Simulation summary

We ran HSE06+D3 on rhombohedral H4SnNCl3 (#146) (under 4.5 GPa pressure) and found that its average volume per atom is 16.4 A^3/atom.
We ran SCAN on tetragonal Ga3AuSr (#107) and found that its DOS near EF (about ±0.2 eV) is 0.331 states/eV per atom.
When tetragonal ordered CsO4I0.5Br0.5 (#119) ((001) in-plane biaxial strain of +1.5%) is calculated with PET-OMat-S+D3(BJ) (machine-learned potential), the E_strain is 0.855 meV per atom and the mean in-plane stress σ∥ (positive = tensile) is 0.407 GPa.
We ran PBEsol on Ta2WGeSi5 (C2) (remark: without LO-TO splitting) and found that its highest-frequency Γ mode without LO–TO splitting is 414 cm-1.
When monoclinic ZnCaBaCs2Se4 (#8) ((010) in-plane biaxial strain of +1%) is calculated with r2SCAN (remark: without LO-TO splitting), the highest-frequency Γ mode without LO–TO splitting is 260 cm-1.
When CdZn3S3Te (Cm) (+3% uniaxial strain along [100]) is calculated with WC, the average volume per atom is 23.1 A^3/atom.
We ran SevenNet-l3i5 (machine-learned potential) on rhombohedral Ti2LaCaO6 (#155) (remark: without LO-TO splitting) and found that its highest-frequency Γ mode without LO–TO splitting is 628 cm-1.
We ran PBEsol on rhombohedral LiCNS (#160) and found that its lowest optical phonon frequency at Γ (imaginary shown as negative) is 98.77 cm-1, its mean clamped-ion dielectric constant is 2.583, its n∞ (orientational average) is 1.607 and its signed birefringence (nε − nω) is 0.342.
When rhombohedral YNaSe2 (#166) is calculated with PBEsol (remark: without LO-TO splitting), the highest-frequency Γ mode without LO–TO splitting is 218 cm-1.
When Ba3RaPd2O6 (C2) is calculated with HSE06, the ΔHf is -2.01 eV atom⁻¹.
We ran LDA on hexagonal zirconium(III) nitride (#189) ((0001) in-plane biaxial strain of +2.4%) (remark: without LO-TO splitting) and found that its highest-frequency Γ mode without LO–TO splitting is 642 cm-1.
We ran LDA on monoclinic ordered FeAl1.5Ga0.5 (#5) ((001) plane strained biaxially by +1%, remaining dimensions unchanged) and found that its calculated min. direct gap is 0.606 eV.